First-principles data

Within RPBE, Cu at the Σ3 (111) symmetric tilt boundary about [1-10] in bcc W (areal solute density 1.44 atoms/nm²) (remark: the same calculation in r2SCAN missed its lab check) is found to have a strongest-binding-site segregation energy, relative to the most stable site in bulk W (negative if bound) of -1.15 eV.